DFT results

According to DFT (PBEsol), Si-doped t-ZrO2 (P42/nmc) at 12.5% of cation sites, with dopants filling successive neighbouring cation planes perpendicular to the polar-phase b axis (unstrained Zr28Si4O64 supercell) (remark: the same calculation in r2SCAN+rVV10 missed its lab check) has an energy relative to the antipolar Pbca phase of -158.5 meV per formula unit.
At the r2SCAN meta-GGA level, tetragonal (P42/nmc) ZrO2 with Ge on 12.5% of the cation sites, the dopants occupying adjacent cation planes in turn, normal to the c axis of the polar phase (unstrained Zr28Ge4O64 supercell) (remark: the same calculation in r2SCAN+rVV10 missed its lab check) shows an energy relative to the antipolar Pbca phase of -124.8 meV per formula unit.
According to r2SCAN meta-GGA, ZrO2, tetragonal, S.G. P42/nmc, 9.38% of cation sites occupied by Si (0 GPa, Zr29Si3O64 quasirandom supercell, single configuration) (remark: the same calculation in r2SCAN+rVV10 missed its lab check) has an energy relative to the antipolar Pbca phase of -119.3 meV per formula unit.